{"compound": "CuNi4Pt3", "space_group": "I4/mmm", "method": "rVV10", "density of states within about 0.2 eV of the Fermi level [states/eV per atom]": 1.539, "spin polarisation near the Fermi level [%]": -58.59, "shear modulus (Hill average) [GPa]": 75.86, "Young's modulus (Hill average) [GPa]": 201.4, "elastic constant C11 [GPa]": 272.9, "elastic constant C12 [GPa]": 160.6}
{"compound": "L10 AlTi", "system": "-0.5% [001] uniaxial strain", "method": "SCAN+rVV10", "density of states within about 0.2 eV of the Fermi level [states/eV per atom]": 0.762, "mean Fermi velocity [10⁵ m/s]": 4.158, "energy relative to the unstrained cell [meV/atom]": 0.212, "uniaxial stress, positive in tension [GPa]": -0.874}
{"compound": "AlCu", "space_group": "Cmcm", "method": "SCAN", "density of states within about 0.2 eV of the Fermi level [states/eV per atom]": 0.246, "mean Fermi velocity [10⁵ m/s]": 10.80}
{"compound": "Sn2TiS2Te2Se2", "space_group": "C2/m", "system": "(100) biaxial strain, ε_∥ = -3%, ε_⊥ = 0", "method": "r2SCAN+D3(BJ)", "density of states within about 0.2 eV of the Fermi level [states/eV per atom]": 0.255, "energy relative to the unstrained cell [meV/atom]": 15.60, "mean in-plane stress, positive in tension [GPa]": -3.233}
{"compound": "Pt2YSb", "space_group": "P63/mmc", "method": "HSE06", "density of states within about 0.2 eV of the Fermi level [states/eV per atom]": 0.558}
{"compound": "SnAu2", "space_group": "Fm-3m", "method": "SCAN", "density of states within about 0.2 eV of the Fermi level [states/eV per atom]": 0.343, "mean Fermi velocity [10⁵ m/s]": 12.56}
{"compound": "ZnNi4U", "space_group": "F-43m", "method": "LDA+SOC", "density of states within about 0.2 eV of the Fermi level [states/eV per atom]": 1.206}
{"compound": "HfTi3Ge4", "space_group": "Pmmm", "system": "on the lattice of HfTi3Si4", "method": "WC", "density of states within about 0.2 eV of the Fermi level [states/eV per atom]": 0.488}